First-principles data

With r2SCAN ΔSCF, we obtain for the vacancy-aluminum pair (VO–AlSi) in α-quartz silica (charge +1, atom: O with 1 Si at 1.61 Å and 1 Al at 1.68 Å, 1.7 Å from the defect) (remark: such values missed their lab check) a screening contribution to the O 1s binding-energy shift with respect to the pristine crystal of -0.09 eV.